## Al3Cu2 (space group P-3m1), (0001) plane strained biaxially by -1.6%
PBE results
ε⊥ (normal to the (0001) plane): 0.734 %

## PbZnMg10 (space group P-62m), (0001) plane strained biaxially by -0.75%
PBEsol results
ε⊥ (normal to the (0001) plane): 0.619 %

## Sn2Rb2O3 (space group R-3m), (0001) plane strained biaxially by -0.5%
PBE results
ε⊥ (normal to the (0001) plane): 0.122 %

## PbTiCSe (space group R3m), -1.5% biaxial strain in the (0001) plane
rev-vdW-DF2 results
ε⊥ (normal to the (0001) plane): 0.928 %

## NiAs2O6 (space group P-31m), -1% biaxial strain in the (0001) plane
PBE results
ε⊥ (normal to the (0001) plane): 0.671 %

## ordered RuGe0.25Si0.75 (space group R3), (0001) plane strained biaxially by -3%
r2SCAN results
ε⊥ (normal to the (0001) plane): 2.088 %

## NaInS2 (space group R-3m), +1.2% biaxial strain in the (0001) plane
PBE results
ε⊥ (normal to the (0001) plane): -0.774 %

## gallium nitride, (0001) plane strained biaxially by +3%
PBEsol results
ε⊥ (normal to the (0001) plane): -1.415 %

## ordered W0.5Mo0.5S2 (space group P-3m1), (0001) plane strained biaxially by +0.5%
PBE+D3(BJ) results
ε⊥ (normal to the (0001) plane): -0.165 %

## CsMnI3 (space group P63/mmc), -1.2% biaxial strain in the (0001) plane
r2SCAN results
ε⊥ (normal to the (0001) plane): 0.321 %

## VTi4CN4 (space group R3m), (0001) plane strained biaxially by -0.75%
PBE results
ε⊥ (normal to the (0001) plane): 0.504 %

## BAlSb2 (space group R3m), (0001) plane strained biaxially by +0.5%
PBE results
ε⊥ (normal to the (0001) plane): -0.200 %

## beta-quartz silica, (0001) plane strained biaxially by +1%
PBE results
ε⊥ (normal to the (0001) plane): -1.200 %

## alpha-GaPO4 (space group P3121), +1% biaxial strain in the (0001) plane
PBE results
ε⊥ (normal to the (0001) plane): -0.504 %

## magnesium germanium nitride (space group R-3m), (0001) plane strained biaxially by -1%
PBEsol results
ε⊥ (normal to the (0001) plane): 0.248 %

## GaInO3 (space group R3c), (0001) plane strained biaxially by +3%
PBEsol results
ε⊥ (normal to the (0001) plane): -2.487 %

## Ga3InTeSe3 (space group P3m1), (0001) plane strained biaxially by +1%
PBE+D3(BJ) results
ε⊥ (normal to the (0001) plane): -0.710 %

## titanium aluminum carbide 312 MAX phase, (0001) plane strained biaxially by -0.75%
PBEsol results
ε⊥ (normal to the (0001) plane): 0.360 %

## δ′-niobium nitride, (0001) plane strained biaxially by +2.4%
PBEsol results
ε⊥ (normal to the (0001) plane): -1.298 %

## ordered Ta0.5Nb0.5C (space group P-6m2), (0001) plane strained biaxially by +0.75%
PBE results
ε⊥ (normal to the (0001) plane): -0.282 %

## PbSiN2 (space group P3m1), (0001) plane strained biaxially by +0.5%
PBE+D3(BJ) results
ε⊥ (normal to the (0001) plane): -0.087 %

## Ni2PdCo2 (space group R-3m), (0001) plane strained biaxially by +2%
PBEsol results
ε⊥ (normal to the (0001) plane): -1.263 %

## Zr3NbC4 (space group R-3m), +1% biaxial strain in the (0001) plane
r2SCAN results
ε⊥ (normal to the (0001) plane): -0.534 %

## Mo2WTaSe8 (space group P3m1), (0001) plane strained biaxially by -1%
PBE+D3(BJ) results
ε⊥ (normal to the (0001) plane): 0.375 %